Simulation summary

Within r²SCAN+rVV10, an unsupported ultrathin film of rutile-phase TiO₂ (P42/mnm) consisting of 9 cation planes parallel to (001) (bare) (remark: not checked against measurements) is found to have a longitudinal surface stress along the 4.58 Å edge of the surface cell (negative if compressive) of 1.28 N/m, a diagonal component of the surface stress tensor perpendicular to the 4.58 Å lattice vector (tension taken as positive) of 1.28 N/m and a magnitude of the surface stress f_xy (x along the 4.58 Å cell edge) of 3.54 N/m.